NiPdTe [No. 62]
functional: r²SCAN
bulk modulus: 130 GPa

Gd8Al7MoO24 [P-1]
functional: r²SCAN
bulk modulus: 203 GPa

Ho2AuIn3 [No. 156]
functional: r²SCAN
bulk modulus: 75 GPa

Rb2Ir3O8 [R-3m]
functional: r²SCAN
bulk modulus: 74 GPa

Ta3GeN [No. 63]
functional: r2SCAN+rVV10
bulk modulus: 255 GPa

Ag2InAlSe4 [No. 82]
functional: r²SCAN
bulk modulus: 54 GPa

Dy3Fe2Si3 [No. 63]
functional: r²SCAN
bulk modulus: 94 GPa

Ti3TaAl2C2 [P3m1]
functional: r²SCAN
bulk modulus: 162 GPa

Ba6Mg11F34 [No. 2]
functional: r²SCAN
bulk modulus: 67 GPa

Y15MoAu16 [No. 225]
functional: r²SCAN
bulk modulus: 94 GPa

MgMo2O7 [No. 14]
functional: r²SCAN
bulk modulus: 32 GPa

MnPt5Sb [No. 123]
functional: r²SCAN
bulk modulus: 196 GPa

LaPtO3 [No. 14]
functional: r²SCAN
bulk modulus: 153 GPa

orthorhombic PdS2 [Pbca]
functional: r2SCAN+rVV10
bulk modulus: 53 GPa

Sc4RhIn3 [No. 123]
functional: r²SCAN
bulk modulus: 82 GPa

Gd2SiO5 [P21/c]
functional: r2SCAN+rVV10
bulk modulus: 144 GPa

La3Mg4In4 [No. 71]
functional: r²SCAN
bulk modulus: 51 GPa

Re2B3 [No. 194]
functional: r²SCAN
bulk modulus: 359 GPa

Rb3PbF6 [No. 14]
functional: r²SCAN
bulk modulus: 30 GPa

TiNiSb [No. 216]
functional: r2SCAN+rVV10
bulk modulus: 138 GPa

Cu24NiSn4W3S32 [No. 121]
functional: r²SCAN
bulk modulus: 80 GPa

BaCaGe [Pnma]
functional: r2SCAN+rVV10
bulk modulus: 34 GPa

A15 Ta3Au [No. 223]
functional: r²SCAN
bulk modulus: 214 GPa

Gd24Ga7AlO48 [Cm]
functional: r²SCAN
bulk modulus: 145 GPa

Zr5In2C3 [No. 166]
functional: r²SCAN
bulk modulus: 138 GPa

CdTiNb2O8 [P2]
functional: r²SCAN
bulk modulus: 160 GPa

LaFeSi [No. 129]
functional: r²SCAN
bulk modulus: 63 GPa

Ba3InAs3 [Pnma]
functional: r2SCAN+rVV10
bulk modulus: 35 GPa

HfS2 [No. 164]
functional: r²SCAN
bulk modulus: 28 GPa
experiment: bulk modulus 31.9 GPa

CaNiBN [No. 129]
functional: GGA-PBEsol
bulk modulus: 141 GPa

Zr4Zn2O [No. 227]
functional: r²SCAN
bulk modulus: 131 GPa

RbTa(PO4)2 [No. 12]
functional: r2SCAN+rVV10
bulk modulus: 37 GPa